Calculated properties

At the transition-state theory on r²SCAN+rVV10 level, the reaction MoO2Cl2 → MoO2Cl* + Cl* at a full inhibitor layer of butanethiol (bound by BuSH + OH* → C4H9S* + H2O; 3.8 per nm²) on (-111) facet of monoclinic HfO<sub>2</sub> bearing 2.3 terminal and 2.3 bridging hydroxyl (OH) groups per square nanometer (supercell area 1.31 nm², p<sub>gas</sub> = 10 Pa) (remark: not checked against measurements; from a constrained structure, not a true saddle; in the adsorbed product the ligand only bridges to the surface; the product can fall back, so it assumes a further step that takes 1 s; the top may be a constrained point on the way into the layer; the top of the way in, as none of the reaction's own was located; with estimated vibrations) shows a base-10 logarithm of the per-site net rate in s⁻¹ at 250 °C, assuming no competing reactions of -1.0, a base-10 logarithm of the per-site net rate in s⁻¹ at 400 °C, assuming no competing reactions of -3.7 and a base-10 logarithm of the per-site net rate in s⁻¹ at 550 °C, assuming no competing reactions of -5.4.